DFT results

compound & case & method & remark & shortest bond length Al-O [Å] & longest bond length Al-O [Å] & bond length Al-F (to the adsorbate) [Å] \\
\hline
bare alpha-Al₂O₃ (0001) & surface Al atom (bonded to 3 O, and to F of the adsorbate; 0.3 Å above the adsorbate-free surface's top heavy atom) beside reacted CF3COOH (split into C2F3O2 (on Al) and H (on O)), adsorption density 0.73 nm⁻² & r2SCAN+rVV10 & other products may be lower & 1.70 & 1.72 & 2.00 \\